DFT results

Ag3 Cu1 Ge2 S4 Te2 [P1] by HSE06 hybrid DFT (remark: doubtful: it includes the strain energy of another functional's geometry) → enthalpy of mixing ΔH_mix from the Imm2 end members Ag2GeS2Te and Cu2GeS2Te 3.347 meV atom⁻¹